Computed values

Q: What does HSE06 give for La substituting for Ca (site 2 of 3) in Sr3Ca5 [Cmmm] (1 in 20)?
A: The density of states within about 0.4 eV of the Fermi level is 0.978 states/eV per atom.

Task: estimate the PBEsol result for a F dopant on an O site ($\mathrm{F_{O}}$) (next to 2 Cu) in Ba$_{2}$CuO$_{3}$ [Immm, no. 71] (1 in 15).
Answer: density of states within about 0.4 eV of the Fermi level 0.113 states/eV per atom

Task: estimate the r²SCAN result for Bi substituting for Sb in TiV5Sb2 [P-4m2] (1 in 8).
Answer: density of states within about 0.4 eV of the Fermi level 0.993 states/eV per atom

Task: estimate the r2SCAN-L result for a neutral Ga monovacancy ($\mathrm{V_{Ga}}$) (next to 1 Hf and 8 Ti) in HfTi$_{3}$Ga$_{2}$ [Pmc2$_{1}$, no. 26] (24-atom cell).
Answer: density of states within about 0.4 eV of the Fermi level 1.202 states/eV per atom

Task: estimate the WC result for BaRuCoO$_{5}$ [C2/c, no. 15] (remark: doubtful).
Answer: density of states within about 0.4 eV of the Fermi level 0.552 states/eV per atom, spin polarisation near the Fermi level -21.24 % and largest spin moment on one atom 2.349 μB

Q: What does r2SCAN+SOC give for YB [R$\bar{3}$m, no. 166]?
A: The density of states within about 0.4 eV of the Fermi level is 0.701 states/eV per atom.

Task: estimate the PBEsol result for a Ga dopant on an Al site ($\mathrm{Ga_{Al}}$) in Co$_{2}$FeAl [Fm$\bar{3}$m, no. 225] (1 in 8).
Answer: density of states within about 0.4 eV of the Fermi level 0.448 states/eV per atom, spin polarisation near the Fermi level -4.04 %, net spin moment of the cell 39.69 μB and largest spin moment on one atom 2.747 μB

Task: estimate the HSE06 result for TiPd$_{2}$Sb [P4/mmm, no. 123].
Answer: density of states within about 0.4 eV of the Fermi level 0.428 states/eV per atom

Task: estimate the r²SCAN result for Cu$_{3}$AsS$_{4}$ [P$\bar{4}$3m, no. 215].
Answer: density of states within about 0.4 eV of the Fermi level 0.332 states/eV per atom

Task: estimate the HSE06 result for Co3Ni3In2 [Fmmm].
Answer: density of states within about 0.4 eV of the Fermi level 0.349 states/eV per atom, spin polarisation near the Fermi level -24.39 % and largest spin moment on one atom 1.961 μB

Task: estimate the r²SCAN result for an Au dopant on an Ag site ($\mathrm{Au_{Ag}}$) (site 6 of 6) in Ag$_{2}$Cu [P3m1, no. 156] (1 in 24).
Answer: density of states within about 0.4 eV of the Fermi level 0.262 states/eV per atom

Q: What does r2SCAN+SOC give for an As substitutional ($\mathrm{As_{Ir}}$) in Ir [I4/mmm, no. 139] (1 in 36)?
A: The density of states within about 0.4 eV of the Fermi level is 0.922 states/eV per atom.

Task: estimate the PBEsol result for a Cr dopant on a Mn site ($\mathrm{Cr_{Mn}}$) in tetragonal MnN (1 in 16).
Answer: density of states within about 0.4 eV of the Fermi level 0.526 states/eV per atom, spin polarisation near the Fermi level -2.55 %, net spin moment of the cell 0.608 μB and largest spin moment on one atom 2.758 μB

Task: estimate the LDA result for VPd$_{12}$ [Im$\bar{3}$, no. 204].
Answer: density of states within about 0.4 eV of the Fermi level 1.286 states/eV per atom

Q: What does HSE06 give for HfRh6Al5 [Cmmm]?
A: The density of states within about 0.4 eV of the Fermi level is 0.298 states/eV per atom.

Q: What does HSE06 give for neutral interstitial Cu ($\mathrm{Cu_{i}}$) in PdAu$_{6}$Cu [P4/mmm, no. 123] (32-atom cell)?
A: The density of states within about 0.4 eV of the Fermi level is 0.233 states/eV per atom.